First-principles data

Na5AuSb2 (P63/mmc), no spin; DFT (r2SCAN); mean atomic volume: 29.1 Å³/atom
TaNbNi2Si2 (Pmn21); DFT-PBE; magnetization M: 0.00 Bohr magnetons per atom